Formula & Symmetry & Case & Theory & Calculated band-gap energy [eV] \\
\hline
PdPt$_{3}$In$_{4}$ & Im$\bar{3}$m, cubic & +0.75% uniaxial strain along [110] & HSE06 & 0.00 \\
Ti$_{4}$CoCu$_{8}$Al$_{3}$ & P4/mmm, tetragonal & - & HISS & 0.00 \\